First-principles data

formula	case	method	remark	result
amorphous HfO2 with 6.7 OH per nm²	reaction Hf(NMe2)4 → HfC8H24N4(H)* (in which the surface's O-H bond parts, with what it took from the surface in brackets; Hf(NMe2)4 = tetrakis(dimethylamido)hafnium) at a full inhibitor layer of bis(dimethylamino)dimethylsilane (bound by SiMe2(NMe2)2 + H* → SiC4H12N* + C2H7N; 1.7 per nm²), 1.19 nm² cell, gas at 10 Pa	transition-state theory on optB88-vdW//r²SCAN+rVV10	not checked against measurements; one patch of a glass that a learned potential made; with estimated vibrations	log k (base 10, k in s⁻¹) for the surface reaction from the adsorbed state at 250 °C 3.8
amorphous Al₂O₃ surface with an OH density of 7.2 nm⁻²	reaction O-H* + MoCl5 → O-MoCl4* + HCl at a full inhibitor layer of pivalic acid (bound by tBuCOOH + OH* → C5H9O2* + H2O; 3.6 per nm²), 1.11 nm² supercell, gas pressure 10 Pa	transition-state theory on HSE06-D3(BJ)//r²SCAN+rVV10	not checked against measurements; from a constrained structure, not a true saddle; one patch of a glass that a learned potential made; the slab has a lower form; with estimated vibrations	log k (base 10, k in s⁻¹) for the surface reaction from the adsorbed state at 400 °C -22.4
clean W(110) surface	reaction [CH3O3S]* + HfCp(NMe2)3 → NMe2* + [CH3O3S]Hf(C5H5)(NMe2)2* (HfCp(NMe2)3 = (cyclopentadienyl)tris(dimethylamido)hafnium) at a full inhibitor layer of methanesulfonic acid (bound by MeSO3H → CH3SO3* + ½ H2; 6.1 per nm²), 1.48 nm² supercell, gas pressure 10 Pa	transition-state theory on rev-vdW-DF2//r²SCAN+rVV10	not checked against measurements; from a constrained structure, not a true saddle; with estimated vibrations	log k (base 10, k in s⁻¹) for the surface reaction from the adsorbed state at 250 °C -81.9
amorphous Ta2O5 with 4.7 OH per nm²	reaction O-H* + MoO2Cl2 → O-MoOCl2(OH)* at a full inhibitor layer of bis(dimethylamino)dimethylsilane (bound by SiMe2(NMe2)2 + H* → SiC4H12N* + C2H7N; 3.1 per nm²), less one molecule per cell,, 1.27 nm² cell, gas at 10 Pa	transition-state theory on HSE06-D3(BJ)//r²SCAN+rVV10	not checked against measurements; one patch of a glass that a learned potential made; other bonds change too; the slab has a lower form; with estimated vibrations	log k (base 10, k in s⁻¹) for the surface reaction from the adsorbed state at 400 °C 6.9
amorphous SiO₂ surface with an OH density of 4.1 nm⁻²	reaction O-H* + Ru(acac)2(CO)2 → O-Ru(acac)(CO)2* + Hacac (Ru(acac)2(CO)2 = bis(acetylacetonato)dicarbonylruthenium) at a full inhibitor layer of (dimethylamino)trimethylsilane (bound by SiMe3(NMe2) + H* → SiC3H9* + C2H7N; 2.8 per nm²), 1.45 nm² supercell, gas pressure 10 Pa	transition-state theory on ωB97M-V//r²SCAN+rVV10	not checked against measurements; from a constrained structure, not a true saddle; one patch of a glass that a learned potential made; the slab has a lower form; with estimated vibrations	log k (base 10, k in s⁻¹) for the surface reaction from the adsorbed state at 250 °C -24.5
amorphous Si3N4 with 4.3 NH2 and 4.3 NH per nm²	reaction Mo(CO)6 → Mo(CO)5* + CO at a full inhibitor layer of HCOOH (bound by HCOOH + NH2* → CHO2* + NH3; 4.3 per nm²), 1.16 nm² cell, gas at 10 Pa	transition-state theory on optB88-vdW//r²SCAN+rVV10	not checked against measurements; an unconfirmed saddle; its edge-sharing tetrahedra may be unusually reactive; one patch of a glass that a learned potential made; the slab has a lower form; with estimated vibrations	log k (base 10, k in s⁻¹) for the surface reaction from the adsorbed state at 250 °C 0.1
bare Mo(110)	reaction GaMe3 → C3H8Ga* + H* (by C-H scission; GaMe3 = trimethylgallium) at a full inhibitor layer of aniline (bound by aniline → C6H6N* + ½ H2; 2.6 per nm²), 1.54 nm² cell, gas at 10 Pa	transition-state theory on rev-vdW-DF2//r²SCAN+rVV10	not checked against measurements; the inhibitors move aside, over an unknown barrier; with estimated vibrations	log k (base 10, k in s⁻¹) for the surface reaction from the adsorbed state at 250 °C -7.0
model native oxide of Cu: Cu₂O(100), bridging OH coverage 5.6 per nm²	reaction HfCl4 → HfCl3* + Cl* at a full inhibitor layer of butanethiol (bound by BuSH + OH* → C4H9S* + H2O; 5.6 per nm²), less one molecule per cell,, 1.43 nm² supercell, gas pressure 10 Pa	transition-state theory on rev-vdW-DF2//r²SCAN+rVV10	not checked against measurements; from a constrained structure, not a true saddle; the top may be a constrained point on the way into the layer; with estimated vibrations	log k (base 10, k in s⁻¹) for the surface reaction from the adsorbed state at 250 °C 2.4